GGA-PBEsol gives InBAsSb [R3m, #160] (at 3 GPa) a unit-cell parameter a of 3.277 Å, a lattice parameter c of 25.66 Å, a density of 6.728 g/cm3, a mean nearest-neighbor separation of 2.267 Å, a d_min(As–first shell) of 2.004 Å and a longest As bond length in the first coordination shell of 2.004 Å.
GGA-PBEsol predicts that bismuth nickel oxide (BiNiO3) [R3c, #161] (+1% biaxial strain in the (0001) plane) has a unit-cell parameter a of 5.479 Å, a lattice parameter c of 12.92 Å, a density of 9.365 g/cm3, a mean nearest-neighbor separation of 2.034 Å, a d_min(Bi–first shell) of 2.373 Å and a longest Bi bond length in the first coordination shell of 2.395 Å.